Calculated properties

DFT (r2SCAN) run on rhombohedral Pb4Zn3S7 (space group R3m, No. 160) (remark: doubtful: it includes the strain energy of another functional's geometry) finished: E_f = -0.59 eV/atom
DFT-LDA run on 8H-SiC, -2.4% biaxial strain in the (11-20) plane, other dimensions held finished: electron effective mass m* = 0.38 m_e; vs measured: unstrained SiC (α, wurtzite, P63mc): electron mass = 0.6 m_e